Formula, Symmetry, Case, Theory, Remark, Result
amorphous SiO₂ surface with a coverage of 4.1 OH/nm², -, "etch step (*O)SiF3 + CHF3(g) → *OCHF2 + SiF4(g) (CHF3 breaking the last Si-O back bond; once the site has reacted with 2 HF), surface Si with pre-reaction bonds to F of 1.56, 1.57 and 1.57 Å and to O of 1.60 Å, of which the 1.60 Å one breaks, lateral cell area 1.45 nm²", transition-state theory on rev-vdW-DF2//r²SCAN+rVV10, "r2SCAN+rVV10 missed its lab check on barriers; one patch of a glass that a learned potential made; one site of one small amorphous model; the saddle may be that of another motion; the surface is metastable, as it has a lower form", "log10 of the rate of crossing the barrier in s⁻¹ (from the gas at 1 Torr, per free site, 25 °C) -28.0; log10 of the rate of crossing the barrier in s⁻¹ (from the gas at 1 Torr, per free site, 250 °C) -15.3; log10 of the rate of crossing the barrier in s⁻¹ (from the gas at 1 Torr, per free site, 600 °C) -8.2; log10 of the rate constant of crossing the barrier in s⁻¹ (from the adsorbed state, 25 °C) -20.7; log10 of the rate constant of crossing the barrier in s⁻¹ (from the adsorbed state, 250 °C) -6.5; log10 of the rate constant of crossing the barrier in s⁻¹ (from the adsorbed state, 600 °C) 1.1"
amorphous phase of ZrO₂, -, "reaction Zr-O + HBr → Zr-Br + H-O of one molecule with one Zr-O bond, unreacted host alone, one representative scissile bond (2.05 Å), target Zr centre bound to 7 O, leaving-group O bound to 3 Zr at 98° and 140° to the scissile bond", r²SCAN+rVV10, a learned potential made the glass, Bader charge of the attacked Zr 2.67 e; Bader charge of the leaving O -1.34 e
the reaction CHCHCHCCCH* → CHCHCHCC* + CH* on Si-terminated hexagonal MoSi2(10-11), -, -, harmonic transition-state theory on r²SCAN+rVV10//rev-vdW-DF2, the same calculation in rev-vdW-DF2 missed its lab check on barriers, log10 of the forward rate constant in s⁻¹ (200 °C) -2.9; log10 of the forward rate constant in s⁻¹ (300 °C) 0.0; log10 of the forward rate constant in s⁻¹ (400 °C) 2.0
reaction HfCp(NH)Cl* → HfCp(NH)* + Cl* on Hf/N-terminated HfN(100), -, -, rev-vdW-DF2, -, Hf-Cl distance in the transition state (breaking bond) 3.42 Å; magnitude of the transition state's imaginary frequency (rigid slab) 61 cm-1; net Bader charge on the adsorbate in the transition state -0.90 e; zero-point correction to the forward barrier -0.02 eV
"initially bare α-Al2O3(0001), after replacing 5.1 O per nm² by S", -, "reaction O(surface) + H2S(g) → S(surface) + H2O(g), surface area of 1.37 nm² per cell", r²SCAN+rVV10, "not checked against measurements; a rebuilt layer, which a real surface needn't reach", mean reaction energy (from zero up to this coverage) 0.67 eV; mean reaction energy (from 2.9 per nm² up to this coverage) 0.61 eV
amorphous In-Ga oxide (In:Ga = 1:5), -, "In atom (neighbours O at 2.07, 2.09, 2.16, 2.26, 2.27 and 2.36 Å; nearest metal Ga at 2.91 Å), defect-free, quenched sample 3", LAK ΔSCF on r²SCAN geometries, not checked against measurements; a learned potential made the glass, core-level In 3d binding-energy shift (relative to its element's mean in the defect-free film) -0.12 eV
"clean Si0.75Ge0.25(001)-2×1, strained to the lattice of Si (−1.0%)", -, "reaction Se (adatom) + Si (top layer) → Se (top layer) + Si (adatom) (an adatom's exchange into the top layer), 2.36 nm² cell", rev-vdW-DF2//r²SCAN+rVV10, not checked against measurements; a bare dimer is flat rather than buckled in some state; one random arrangement of the alloy, reaction energy 0.25 eV
"3C-SiC(001)-2×1, otherwise covered with H", -, "reaction H(g) + SiH3* → SiH2* + H2(g) (abstraction by a radical) at a surface Si atom, adjacent Si-H group, surface supercell of 1.52 nm²", r²SCAN+rVV10, not checked against measurements, "reaction energy (from the separated reactants to the separated products) -0.86 eV; reaction energy (from the separated reactants to the adsorbed products, before desorption) -0.88 eV; desorption energy of the gaseous product 0.03 eV"
amorphous indium-gallium oxide (1:1 In:Ga), -, "O atom (bonded to 2 In and 1 Ga; to 2 In and 2 Ga without the defect; 2.76 Å from the defect) at an O vacancy (charge 0; the missing O was bonded to 3 In and 1 Ga; nearest metals In at 1.6 Å, In at 2.0 Å, Ga at 2.4 Å, In at 2.4 Å and In at 3.7 Å)", HSE06 on r²SCAN geometries, such values missed their lab check; a learned potential made the glass, quadrupole coupling C_Q of ¹⁷O 5.64 MHz
cyclo[CH(SiCl)CHCHCHCH]* dissociating to (Cp)* + SiCl* on the scandium/silicon-terminated ScSi(010) surface (axes c < a < b), -, -, harmonic transition-state theory on rev-vdW-DF2, "this method missed its lab check on barriers; the path may rise further; only an estimate, as no saddle converged", log10 of the forward rate constant in s⁻¹ (200 °C) 10.1; log10 of the forward rate constant in s⁻¹ (300 °C) 10.3; log10 of the forward rate constant in s⁻¹ (400 °C) 10.5
a-Al₂O₃ on a-InGaZn₄O₇, -, "O atom (bonded to 1 H at 1.00 Å, 1 Al at 1.91 Å and 2 Zn at 2.02 Å; bonded to the added H; 0.5 Å into the amorphous InGaZn4O7 from the interface) at W on Zn's site with added H (charge +5; 1.9 Å into the amorphous InGaZn4O7 from the interface) in a stack", PBEsol ΔSCF on HSE06 geometries, atoms' shifts narrowly missed their lab check; one small model of the interface; includes a wider rearrangement of the stack; an unsure alignment, core-level O 1s binding-energy shift (relative to the same atom without the defect) 1.65 eV; initial-state part of the O 1s shift (relative to the same atom without the defect) 1.41 eV; final-state (screening) part of the O 1s shift (relative to the same atom without the defect) 0.24 eV
zinc-blende BP, F-43m, Ir on B's site, DFT-r2SCAN, -, Bader charge of the Ir atom (defect charge +2) -0.41 e; Bader charge of the Ir atom (defect charge +1) -0.48 e; Bader charge of the Ir atom (defect charge 0) -0.54 e; Bader charge of the Ir atom (defect charge -1) -0.61 e
"Si(111), with one OH on each top Si atom", -, "reaction O-H* + AlMe3 → O-AlMe2* + CH4 (first ligand exchange), 1.15 nm² cell", rev-vdW-DF2//r²SCAN+rVV10, not checked against measurements, "adsorption energy before reaction (negative if bound) -1.09 eV; reaction energy (from the separated reactants to the separated products) -2.29 eV; reaction energy (from the separated reactants to the separated products, at the best site found) -2.35 eV; reaction energy (from the separated reactants to the adsorbed products, before desorption) -2.08 eV"
amorphous gallium-zinc oxide (2:1 Ga:Zn), -, "O atom (bonded to 3 Ga; 2.49 Å from the defect) at an O vacancy with one H 2.0 Å away (charge -1; as H on metal; the missing O was bonded to 2 Ga and 2 Zn; the metals nearest to the vacant site are Ga at 1.5 Å, Zn at 1.6 Å, Ga at 2.0 Å, Zn at 2.7 Å and Zn at 2.8 Å)", DFT-r2SCAN, "such values missed their lab check; a learned potential made the glass; metals trap two of the electrons; the sign means little, as η is near 1", quadrupole coupling C_Q of ¹⁷O -6.13 MHz; field-gradient asymmetry η 0.94
Co, "Fm3̄m, no. 225", "Al impurity on the (111) surface, vicinal (332) face without reconstruction, 11.3 Å terraces separated by close-packed B ledges (triangular microfacets), one Al solute per 7.3 Å of ledge, incorporated in place of an edge Co atom", DFT-PBEsol, -, height above the unrelaxed step edge 0.05 Å; offset from the unrelaxed step edge towards the lower terrace 0.04 Å; shortest Al-Co distance 2.48 Å
MgO, "Fm3̄m, no. 225", "B-vacancy pair (B_{Mg}–Vac_{O}), charge +1, Cs symmetry, local vibrational mode: the highest of 2, an asymmetric O-B-O stretch", HSE06 at r²SCAN's lattice, "its lab check passed, but had no case like this", harmonic wavenumber 1052 cm-1
Ga₂O₃ (amorphous), -, "Ga atom (bonded to 4 O; 3.26 Å from the defect) at an O vacancy holding two H (charge +2; as one H on metal and a hydroxyl; the missing O was bonded to 3 Ga; nearest metals Ga at 1.8 Å, Ga at 1.8 Å, Ga at 2.3 Å, Ga at 2.9 Å and Ga at 3.3 Å)", LAK on r²SCAN geometries, such values missed their lab check; a learned potential made the glass, quadrupole coupling C_Q of ⁷¹Ga 14.6 MHz
amorphous indium-zinc oxide (1:2 In:Zn), -, "O atom (bonded to 1 In and 3 Zn; 3.47 Å from the defect) at an O vacancy (charge 0; the missing O was bonded to 1 In and 3 Zn; nearest metals Zn at 1.7 Å, Zn at 1.8 Å, In at 2.2 Å, Zn at 2.7 Å and In at 3.0 Å)", HSE06 on r²SCAN geometries, such values missed their lab check; a learned potential made the glass; it may ionize in a larger cell; includes a lasting rearrangement of the glass, quadrupole coupling C_Q of ¹⁷O -1.23 MHz
a-InGaZnO (In:Ga:Zn = 3:2:1), -, "In atom (bonded to 6 O; 3.96 Å from the defect) at interstitial H (charge -1; as a hydroxyl; nearest metals Ga at 2.3 Å, In at 2.3 Å, In at 2.6 Å, In at 2.9 Å and Ga at 2.9 Å)", HSE06 on r²SCAN geometries, "such values missed their lab check, which had only other elements; a learned potential made the glass; it may ionize in a larger cell; metals trap two of the electrons, and in HSE06 such forms are almost never as stable as charge +1", quadrupole coupling C_Q of ¹¹⁵In 225 MHz
amorphous In-Ga-Zn oxide (In:Ga:Zn = 10:1:1), -, "O atom (bonded to 3 In; 3.80 Å from the defect) at an O vacancy holding one H (charge +1; as H on metal; the missing O was bonded to 1 In, 1 Ga and 1 Zn; nearest metals Ga at 1.8 Å, Zn at 2.0 Å, In at 2.2 Å, In at 3.3 Å and In at 3.7 Å)", DFT-r2SCAN, such values missed their lab check; a learned potential made the glass; the structure isn't a minimum in HSE06, quadrupole coupling C_Q of ¹⁷O 4.38 MHz; field-gradient asymmetry η 0.29
reaction Rh(CH2CHCH2)* → Rh* + CH2CHCH2* on Al/Rh-terminated RhAl(110) precovered with 3.0 Cl per nm², -, in-plane cell area 1.01 nm², optB88-vdW//rev-vdW-DF2, the same calculation in rev-vdW-DF2 missed its lab check on clean surfaces' barriers; DFT didn't follow the whole path, "reverse activation barrier from the separately adsorbed products 0.83 eV; energy of the transition state less that on the clean surface, both relative to the gas 0.00 eV"
missing O atom near the interface of noncrystalline SiO₂ with the β-Ga₂O₃(2̄01) surface, -, "0.4 Å into the amorphous SiO2 from interface 1, total charge 0, reaction: the O vacancy + H2 → 2 H on its cations", r²SCAN + harmonic transition-state theory, "one path at one site in one model; only H's modes are counted, with one too many at the saddle; no tunnelling; not checked against measurements", "kinetic isotope effect on the forward rate, hydrogen over deuterium (at 125 °C) 1.0; kinetic isotope effect on the forward rate, hydrogen over deuterium (at 400 °C) 1.1; kinetic isotope effect on the reverse rate, hydrogen over deuterium (at 125 °C) 1.1; kinetic isotope effect on the reverse rate, hydrogen over deuterium (at 400 °C) 0.9"
Ta5N6, P63/mcm, "O trapped at a vacancy of N, O next to 5 Ta and 1 N", r²SCAN+rVV10 on rescaled r²SCAN geometries, "not checked against measurements; the real crystal is probably full of vacancies, unlike this ideal one", "binding energy of interstitial O to the vacancy (positive if they attract, without zero-point energy) 4.52 eV; binding energy of interstitial O to the vacancy (positive if they attract, with zero-point energy from r2SCAN) 4.56 eV"
"elementary step SiCl₄* → SiCl₃* + Cl* on the Rh-precovered (20.2 per nm²) Si-terminated RhSi(011) surface of MnP type, axes b < a < c", -, in-plane cell area 1.58 nm², harmonic transition-state theory on r²SCAN+rVV10//rev-vdW-DF2, "the same calculation in rev-vdW-DF2 missed its lab check on clean surfaces' barriers; the saddle is mainly another motion than the bond's breaking; may be too fast, as any rise to the separated fragments isn't counted", log10 of the forward rate constant in s⁻¹ (200 °C) 10.9; log10 of the forward rate constant in s⁻¹ (300 °C) 11.2; log10 of the forward rate constant in s⁻¹ (400 °C) 11.4; log10 of the reaction probability per collision from the gas (300 °C) 0.0
Hf at the Σ11 (113)[11̄0] symmetric tilt grain boundary of fcc Ir, -, one solute per 0.86 nm² of boundary area, RPBE, only its sign in r2SCAN was checked against measurements, Rice-Wang change in the work of separation per solute atom (negative if embrittling) (solute at its most stable site on either fracture surface) 0.01 eV
CHf, "Fm3̄m, no. 225", "Mn solute, chemical potentials bounded by the elemental phases or spontaneous vacancy formation, competing compounds not considered", PBEsol on r²SCAN geometries, the same calculation in r2SCAN missed its lab check, "equilibrium activation energy of diffusion by C vacancies, from its most stable site (Hf-rich) 4.27 eV; equilibrium activation energy of diffusion by C vacancies, from its most stable site (C-rich) 7.92 eV"
tetragonal SrTiO3, I4/mcm, "Na on Sr's site next to Sc on Ti's site, charge -1, spin 1/2, about C1 symmetry, nucleus: O with 2 Ti at 2.05 to 2.07 Å, 1 Na at 2.74 Å and 2 Sr at 2.74 to 2.81 Å, with the most spin", DD-PBE0 on HSE06 geometries, this charge is never the stable one; some of the distortion may be the host's own, isotropic ¹⁷O hyperfine coupling a -34.6 MHz; axial ¹⁷O hyperfine coupling b (A∥ = a + 2b) -101 MHz; quadrupole coupling eQVzz/h of ¹⁷O -11.3 MHz; net spin on the atom (in its Voronoi cell) 0.662 electrons
diamond(100)-(2×1) with 1 H per dimer carbon (2 per dimer), -, "etch step (*C)2(*CH)CH + HF(g) → (*C)2(*CH)CF + H2(g) (HF replacing H), simulation cell of 1.01 nm²", RPBE//r²SCAN+rVV10, r2SCAN+rVV10 missed its lab check on barriers, "activation barrier (from the adsorbed state) 3.85 eV; transition-state energy (relative to the separated reactants) 3.88 eV; reverse barrier (from the adsorbed products) 3.06 eV; overall barrier (largest rise from any state to a later one, desorption included) 3.88 eV"
cubic BN, -, "Mg-O pair (Mg_{B}–O_{N}), charge 0, atom: Mg with 1 O at 1.81 Å and 3 N at 1.82 Å, part of the defect", PBEsol ΔSCF on r²SCAN geometries, "such values missed their lab check, which had only other elements; the frozen core may make Mg's shifts 10 to 20% too large", core-level Mg 2p binding-energy shift (relative to Mg on B's site at charge -1) 1.40 eV
dissociation of adsorbed SiH₂I₂ into SiH₂I* and I* on Si-terminated WSi₂(112) (tetragonal phase) bearing 4.0 N(CH₃)₂ per nm², -, in-plane cell area 1.24 nm², harmonic transition-state theory on RPBE//rev-vdW-DF2, "the barrier may be too high, as the path starts above the reactants' lowest state; the saddle has no imaginary mode on a rigid slab; the layer rearranges into a higher form than its reference, and a lower one may exist", "log10 of the backward rate constant in s⁻¹ (300 °C, per site at unit coverages) -4.8; log10 of the reaction probability per collision from the gas (300 °C, if the layer doesn't block it) -26.4"
NZr, "Fm3̄m, no. 225", Oᵢ diffusion, DFT-r2SCAN, not checked against measurements, migration barrier for diffusion in three dimensions (without zero-point energy) 2.37 eV; migration barrier for diffusion in three dimensions (with zero-point energy) 2.33 eV
NH2 adsorbed on Ru(0001) precovered with 1.9 Me-amd per nm², -, "1.59 nm² cell, Me-amd: N,N'-dimethylacetamidinate", r²SCAN+rVV10//rev-vdW-DF2, the same calculation in rev-vdW-DF2 missed its lab check on clean surfaces, formation energy (against NH3(g) and H2(g)) -0.56 eV